First-principles data

monoclinic NbGaRb$_8$O$_8$ (C2/m) | PBE | mean Rb-site bond distance (CN = 4): 2.841 Å